1. Al3Sc (Pm-3m, no. 221), Br bound to the Al vacancy, bromine with 4 Sc and 8 Al in its coordination shell: r2SCAN (remark: not checked against measurements) vacancy trapping energy of interstitial bromine neglecting zero-point energy (positive when trapping is favorable) 3.68 eV, interstitial Br–vacancy binding energy including zero-point energy (positive = attractive) 3.69 eV